Si-O bond-breaking step in wet etching of low-k SiCOH (modeled by the Si(CH3)(OH)2-OSi(OH)3 cluster) by aqueous HF2⁻, explicit solvation by 3 further H2O, 1 mol dm⁻³ etchant, by an associative mechanism | r2SCAN-D4/SMD//B3LYP-D4 (remark: this method missed its lab check) | ΔG of the reactant complex vs. separated reactants (25 °C): -16.3 kJ/mol | first transition-state free energy with respect to infinitely separated reactants (silicon–fluorine bond formation and hydrogen transfer, 25 °C): 33.1 kJ/mol | free energy of intermediate 1 (adduct) at 25 °C with respect to the separated reactants: 30.6 kJ/mol | ΔG(separated reactants → adduct Int2) at 25 °C: 32.3 kJ/mol | ΔG(separated reactants → Si-O cleavage TS3) at 25 °C: 36.7 kJ/mol | ΔG_PC relative to isolated reactants (T = 25 °C): -11.9 kJ/mol
the aqueous cleavage of the Si-N bond of Si(OH)3-NH2 (a cluster model of silicon nitride) by NH2O⁻, 3 further explicit waters, etchant at 1 mol/L, associative path | ωB97M-V/C-PCM//B3LYP-D4 (remark: this method missed its lab check) | ΔG of the reactant complex vs. separated reactants (25 °C): -24.5 kJ/mol | first transition-state free energy referenced to the reactants at infinite separation (silicon–oxygen bond formation, 25 °C): 17.6 kJ/mol | free energy of intermediate 1 (adduct) at 25 °C with respect to the separated reactants: 5.4 kJ/mol | G_rel of the 2nd TS (H transfer, 25 °C, reference: reactants at infinite separation): 16.3 kJ/mol | ΔG(separated reactants → adduct Int2) at 25 °C: 0.8 kJ/mol | Gibbs free energy of TS3 (H transfer) relative to the separated reactants at 25 °C: 5.2 kJ/mol
aqueous-phase hydrolysis of the Sn-O linkage by water in the Sn(OH)3-OSn(OH)3 cluster representing SnO2, 1 further explicit water, in pure water, hydrolysis | PBE0-D3(BJ)/SMD//B3LYP-D4 (remark: this method missed its lab check; includes the metal's uptake of water; the metal may hold too few waters; forms with a further bridge, which can be much lower, were left out) | ΔG of the reactant complex vs. separated reactants (25 °C): -26.9 kJ/mol | free energy barrier to Sn–O bond breaking measured from the isolated reactants at 25 °C: 0.5 kJ/mol | ΔG_PC relative to isolated reactants (T = 25 °C): -4.2 kJ/mol
reaction in which H2O2 in water oxidizes the germanium–tin bond of the GeSn model cluster GeF3-SnH3, multistep oxidation in 1 M etchant with 3 extra explicit solvent waters | r2SCAN-D4/SMD//B3LYP-D4 (remark: this method missed its lab check) | ΔG of the reactant complex vs. separated reactants (25 °C): 21.7 kJ/mol | free energy at 25 °C of the 1st intermediate, before bond scission, taking the separated reactants as zero: 25.7 kJ/mol | Gibbs energy of the second transition state relative to the separated reactants (Ge-O forms and Sn-O breaks, 25 °C): 34.3 kJ/mol | ΔG(separated reactants → adduct Int2) at 25 °C: 22.5 kJ/mol | Gibbs energy of the third transition state relative to the separated reactants (Sn-O forms, Ge-Sn breaks and Ge-O breaks, 25 °C): 71.0 kJ/mol | Gibbs energy of the third intermediate relative to the separated reactants (with the bond broken and nothing in its place, 25 °C): 24.8 kJ/mol
the aqueous cleavage of the Si-O bond of Si(OH)3-OGe(OH)3 (a cluster model of SiGe's oxide) by HF2⁻, 3 further explicit waters, etchant at 1 mol/L, associative path | ωB97M-V/C-PCM//B3LYP-D4 (remark: this method missed its lab check) | ΔG of the reactant complex vs. separated reactants (25 °C): 5.8 kJ/mol | first transition-state free energy with respect to infinitely separated reactants (silicon–fluorine bond formation and hydrogen transfer, 25 °C): 42.3 kJ/mol | free energy of intermediate 1 (adduct) at 25 °C with respect to the separated reactants: 13.9 kJ/mol | G_rel of the 2nd TS (H transfer, 25 °C, reference: reactants at infinite separation): 30.6 kJ/mol | ΔG(separated reactants → adduct Int2) at 25 °C: 25.0 kJ/mol | ΔG(separated reactants → Si-O cleavage TS3) at 25 °C: 29.9 kJ/mol
reaction in which H2O2 in water oxidizes the silicon–germanium bond of the SiGe model cluster Si(OH)3-GeH3, multistep oxidation in 1 M etchant with 3 extra explicit solvent waters | ωB97M-V/C-PCM//B3LYP-D4 (remark: this method missed its lab check) | ΔG of the reactant complex vs. separated reactants (25 °C): 16.3 kJ/mol | free energy of the adduct intermediate relative to the isolated reactants at 25 °C: 73.3 kJ/mol | Gibbs energy of the second transition state relative to the separated reactants (Ge-O forms, Si-Ge breaks, O-O breaks and 2 H transfers, 25 °C): 94.6 kJ/mol | ΔG_PC relative to isolated reactants (T = 25 °C): -456.2 kJ/mol
NH3-assisted hydrolysis of the Si–H bond of the silicon cluster model Si(SiH3)3-H in aqueous solution, explicit solvation by 3 further H2O, 1 mol dm⁻³ etchant, by an associative mechanism | ωB97M-V/SMD//B3LYP-D4 (remark: this method missed its lab check) | ΔG of the reactant complex vs. separated reactants (25 °C): 28.8 kJ/mol | first transition-state free energy with respect to infinitely separated reactants (silicon–oxygen bond formation and hydrogen transfer, 25 °C): 82.1 kJ/mol | free energy of the adduct intermediate relative to the isolated reactants at 25 °C: 70.4 kJ/mol | ΔG(TS2) vs. separated reactants (Si-H breaks, 2 H transfers, 25 °C): 108.9 kJ/mol | ΔG_PC relative to isolated reactants (T = 25 °C): -16.1 kJ/mol
low-k OSG Si-O scission by OH⁻(aq) with N(CH3)4⁺(aq) (cluster model Si(OSiH3)2(CH3)-OSiH3), 1 M pre-complexed etchant, +3 explicit H2O, associative route | r2SCAN-D4/SMD//B3LYP-D4 (remark: this method missed its lab check) | ΔG of the reactant complex vs. separated reactants (25 °C): 32.7 kJ/mol | first transition-state free energy referenced to the reactants at infinite separation (silicon–oxygen bond formation, 25 °C): 55.2 kJ/mol | free energy of the adduct intermediate relative to the isolated reactants at 25 °C: 20.6 kJ/mol | Gibbs energy at 25 °C of the second transition state, where the silicon–oxygen bond breaks, referenced to infinitely separated reactants: 33.4 kJ/mol | ΔG_PC relative to isolated reactants (T = 25 °C): -13.9 kJ/mol
Si-C bond-breaking step in wet etching of low-k SiCOH (modeled by the Si(CH3)2(OH)-CH3 cluster) by aqueous HF2⁻, extra explicit H2O: 3, etchant: 1 mol/L, pathway: direct, no adduct | r2SCAN-D4/SMD//B3LYP-D4 (remark: this method missed its lab check) | ΔG of the reactant complex vs. separated reactants (25 °C): 17.3 kJ/mol | Gibbs energy of the transition state relative to the separated reactants (Si-F forms, Si-C breaks and H transfer, 25 °C): 152.7 kJ/mol | ΔG_PC relative to isolated reactants (T = 25 °C): -90.1 kJ/mol
the aqueous oxidation of the Si-H bond of SiH2F-H by HO2⁻, 3 further explicit waters, etchant at 1 mol/L, multistep oxidation | ωB97M-V/SMD//B3LYP-D4 (remark: this method missed its lab check) | ΔG of the reactant complex vs. separated reactants (25 °C): 28.7 kJ/mol | free energy of the adduct intermediate relative to the isolated reactants at 25 °C: -35.8 kJ/mol | ΔG_PC relative to isolated reactants (T = 25 °C): -461.7 kJ/mol
the aqueous cleavage of the Ge-N bond of Ge(OH)3-NH2 (a cluster model of the oxidised surface of a nitride of Ge) by water, 3 further explicit waters, in pure water, associative path | ωB97M-V/SMD//B3LYP-D4 (remark: this method missed its lab check) | ΔG of the reactant complex vs. separated reactants (25 °C): 10.3 kJ/mol | Gibbs free energy of the first transition state (Ge-O bond formation and 2 H transfers) relative to the separated reactants at 25 °C: 44.8 kJ/mol | free energy of the adduct intermediate relative to the isolated reactants at 25 °C: -15.0 kJ/mol | Gibbs energy at 25 °C of the second transition state, where the germanium–nitrogen bond breaks, referenced to infinitely separated reactants: 5.3 kJ/mol | ΔG_PC relative to isolated reactants (T = 25 °C): -11.8 kJ/mol
Cl⁻-induced Mo–O bond scission in the MoO3 model cluster MoO2(OH)-OMoO2OH in water, 3 extra explicit H2O, [etchant] = 1 M, incoming ligand coordinates to the metal first | PBE0-D3(BJ)/SMD//B3LYP-D4 (remark: this method missed its lab check; includes the metal's uptake of water; the metal may hold too few waters; forms with a further bridge, which can be much lower, were left out) | ΔG of the reactant complex vs. separated reactants (25 °C): -31.6 kJ/mol | first transition-state free energy referenced to the reactants at infinite separation (molybdenum–chlorine bond formation, 25 °C): 7.6 kJ/mol | ΔG of the intermediate vs. separated reactants (bond intact, new ligand other than H2O on the metal, 25 °C): -7.6 kJ/mol | ΔG_PC relative to isolated reactants (T = 25 °C): -11.9 kJ/mol
Hf–O bond cleavage in Hf(OH)3-OHf(OH)3 (a cluster model of HfO2) by NH3 in aqueous solution, 3 extra explicit H2O, [etchant] = 1 M, incoming ligand coordinates to the metal first | r2SCAN-D4/SMD//B3LYP-D4 (remark: this method missed its lab check; includes the metal's uptake of water; the metal may hold too few waters; forms with a further bridge, which can be much lower, were left out) | ΔG of the reactant complex vs. separated reactants (25 °C): -74.7 kJ/mol | first transition-state free energy referenced to the reactants at infinite separation (hafnium–nitrogen bond formation, 25 °C): -54.5 kJ/mol | ΔG of the intermediate vs. separated reactants (bond intact, new ligand other than H2O on the metal, 25 °C): -106.1 kJ/mol | Gibbs energy at 25 °C of the second transition state, where the hafnium–oxygen bond breaks, referenced to infinitely separated reactants: -44.0 kJ/mol | ΔG_PC relative to isolated reactants (T = 25 °C): -55.6 kJ/mol
aqueous-phase Si–H scission of Si(OH)2F-H by HF, explicit solvation by 3 further H2O, 1 mol dm⁻³ etchant, by an associative mechanism | DLPNO-CCSD(T)/CBS//B3LYP-D4 plus ωB97M-V/SMD solvation (remark: this method missed its lab check) | ΔG of the reactant complex vs. separated reactants (25 °C): 21.1 kJ/mol | Gibbs free energy of the first transition state (Si-F bond formation and 2 H transfers) relative to the separated reactants at 25 °C: 42.0 kJ/mol | free energy of the adduct intermediate relative to the isolated reactants at 25 °C: 28.3 kJ/mol | ΔG‡ of TS2 (Si–H scission with H transfer, 25 °C) measured from the separated reactants: 76.0 kJ/mol | ΔG_PC relative to isolated reactants (T = 25 °C): -85.4 kJ/mol
NH3-mediated Ga–O bond hydrolysis in Ga(OH)2(H2O)–OGa(OH)2(H2O) (Ga2O3 cluster model) in water, 3 more waters included explicitly, 1 mol dm⁻³ etchant, proceeds by hydrolysis | r2SCAN-D4/SMD//B3LYP-D4 (remark: this method missed its lab check; includes the metal's uptake of water; the metal may hold too few waters; forms with a further bridge, which can be much lower, were left out) | ΔG of the reactant complex vs. separated reactants (25 °C): -35.6 kJ/mol | free energy barrier to Ga–O bond breaking measured from the isolated reactants at 25 °C: -9.2 kJ/mol | ΔG_PC relative to isolated reactants (T = 25 °C): -28.6 kJ/mol
Ge–H bond cleavage in the germanium cluster model GeH2(GeH3)-H by OH⁻ in aqueous solution, extra explicit H2O: 3, etchant: 1 mol/L, pathway: direct, no adduct | ωB97M-V/SMD//B3LYP-D4 (remark: this method missed its lab check) | ΔG of the reactant complex vs. separated reactants (25 °C): 29.4 kJ/mol | free energy at 25 °C of the bond-cleaved intermediate with a new group on the centre, relative to the isolated reactants: 114.3 kJ/mol | G_rel of the 2nd TS (H transfer, 25 °C, reference: reactants at infinite separation): 122.0 kJ/mol | ΔG_PC relative to isolated reactants (T = 25 °C): 18.1 kJ/mol